MACE-MPA-0 (machine-learned potential) run on GaB5Sb3As3 [No. 8] finished: longitudinal acoustic velocity (polycrystalline average) = 5.276 km/s, shear sound speed (polycrystalline) = 2.698 km/s, Debye temperature (elastic) = 346.6 K
GGA-PBE run on ordered Ta0.5Nb0.5C [No. 187], (11-20) surface, 11.0 Å thick (remark: doubtful: it includes the strain energy of another functional's geometry) finished: surface energy γ = 2.26 J/m²
MACE-MPA-0 (machine-learned potential) run on CaMgF4 [No. 123], sodium substitutional on calcium, 1 out of 4 finished: energy of substitution = 5.42 eV
GGA-PBE run on α-CsCl [Pm-3m] finished: B0 = 14 GPa [lab value: bulk modulus = 17.1 GPa (isothermal, static compression)]
GGA-PBEsol run on Cs2PtC2 [No. 164], (11-20) surface, 11.2 Å thick finished: computed bandgap = 0.95 eV
GGA-PBE run on Ag, (001) film, about 8 Å thick, with Co for the outermost Ag finished: work function = 4.43 eV
vdW-DF-cx run on SnReS3Se [No. 156], tantalum substitutional on tin, 1 out of 4 (remark: doubtful: it includes the strain energy of another functional's geometry) finished: energy of substitution = -2.59 eV
HSE06@PBE run on ordered Ge0.25Si0.75O2 [No. 71], (010) surface, 9.0 Å thick finished: computed bandgap = 5.01 eV